We ran r2SCAN+rVV10 on the (112) surface of In3SbSe2 [I4/mmm] and found that its work function φ is 4.28 eV. We ran r2SCAN on the hexagonal LaGa2(11-22) surface [P6/mmm] and found that its work function φ is 3.58 eV. We ran r2SCAN on the orthorhombic Mn5Co6Si(100) surface [Immm] and found that its work function φ is 4.47 eV. We ran r2SCAN on the orthorhombic TaRu2(111) surface [Pnma] and found that its work function φ is 3.98 eV. When the rhombohedral Bi3O3S(11-26) surface [R-3] is calculated with r2SCAN, the work function φ is 3.27 eV. When the monoclinic SrRhSi2(100) surface [P2_1/m] is calculated with r2SCAN, the work function φ is 2.28 eV. We ran r2SCAN on the monoclinic Zr4BN2(101) surface [C2/m] and found that its work function φ is 3.40 eV. We ran r2SCAN on the L21 Co2TiAl(331) surface and found that its work function φ is 4.07 eV. We ran r2SCAN on the (110) surface of Ta5W4 [I4/mmm] and found that its work function φ is 4.85 eV. We ran r2SCAN on the orthorhombic YCu4Si2(151) surface [Cmmm] and found that its work function φ is 4.17 eV. We ran r2SCAN on the tetragonal HfZn2Al(111) surface [P4/mmm] and found that its work function φ is 4.20 eV. When the (110) surface of ScTeSe4 [C2/m] is calculated with rev-vdW-DF2, the work function φ is 4.90 eV.